Calculated properties

Calculations on an ordered monolayer of the phosphonic acid C18H39O3P (R-PO(OH)2 → RPO3H* + ½ H2, R = octadecyl) on bare tetragonal W2N(001), of the β-Mo2N type (3.64 molecules per nm², 2 per cell) with r2SCAN+rVV10 on rev-vdW-DF2 geometries (remark: not checked against measurements) yield a work function of the bare surface of 3.92 eV.

With BEEF-vdW on rev-vdW-DF2 geometries, we obtain for an ordered monolayer of the alcohol C10H5F17O (R-OH → RO* + ½ H2, R = 1H,1H,2H,2H-perfluorodecyl) on clean iridium (111) surface (2.24 molecules/nm², 1 per cell) (remark: not checked against measurements) a work function of the bare surface of 5.72 eV.

With BEEF-vdW on rev-vdW-DF2 geometries, we obtain for an ordered monolayer of the amine C18H39N (R-NH2 → RNH2*, R = octadecyl) on bare Al(111) (4.84 molecules per nm², 1 per cell) (remark: not checked against measurements) a work function of the bare surface of 4.32 eV.

Calculations on an ordered monolayer of the phosphonic acid C12H27O3P (R-PO(OH)2 → RPO3H* + ½ H2, R = dodecyl) on clean platinum (111) surface (3.75 molecules/nm², 1 per cell) with optB88-vdW on rev-vdW-DF2 geometries (remark: not checked against measurements; noisy by about 0.05 eV) yield a work function of the bare surface of 6.00 eV.

Calculations on an ordered monolayer of the phosphonic acid C8H19O3P (R-PO(OH)2 → RPO3H* + ½ H2, R = octyl) on bare Cu(110) (3.19 molecules per nm², 2 per cell) with rev-vdW-DF2 (remark: not checked against measurements) yield a work function of the bare surface of 4.73 eV.

Calculations on an ordered monolayer of the amine C18H39N (R-NH2 → RNH2*, R = octadecyl) on clean silver (111) surface (3.97 molecules/nm², 2 per cell) with BEEF-vdW on rev-vdW-DF2 geometries (remark: not checked against measurements) yield a work function of the bare surface of 4.67 eV.

Calculations on an ordered monolayer of the phosphonic acid C8H19O3P (R-PO(OH)2 → RPO3* + H2, R = octyl) on clean tantalum (110) surface (4.35 molecules/nm², 1 per cell) with optB88-vdW on rev-vdW-DF2 geometries (remark: not checked against measurements; noisy by about 0.05 eV) yield a work function of the bare surface of 4.99 eV.

With r2SCAN+rVV10 on rev-vdW-DF2 geometries, we obtain for an ordered monolayer of the thiol C12H26S (R-SH → RS* + ½ H2, R = dodecyl) on clean Ta-terminated θ-TaN(0001) (4.48 molecules/nm², 1 per cell) (remark: not checked against measurements) a work function of the bare surface of 5.25 eV.